First-principles data

compound; space group; system; method; remark; result
α-Al₂O₃; R-3c, No. 167; Ge_Al–La_Al pair, q = 0, S = 1/2, approximately C1 symmetry; DD-PBE0 on HSE06 geometries; this charge is never the stable one; "net spin magnetization summed over all Al sites 0.01 electrons; net spin magnetization summed over all Ge sites 0.41 electrons; net spin magnetization summed over all La sites 0.00 electrons; net spin magnetization summed over all O sites 0.58 electrons"
2H-AlN; -; Si_Al–V_N pair, net charge -1, electron spin 1/2, roughly Cs local symmetry; DD-PBE0 on HSE06 geometries; -; "net spin magnetization summed over all Al sites 0.64 electrons; net spin magnetization summed over all N sites 0.28 electrons; net spin magnetization summed over all Si sites 0.08 electrons"